{"compound": "CuNiCrS4", "space_group": "I222", "method": "r2SCAN+rVV10", "mean bond length at the Ni site for 4-fold coordination [angstrom]": 2.173}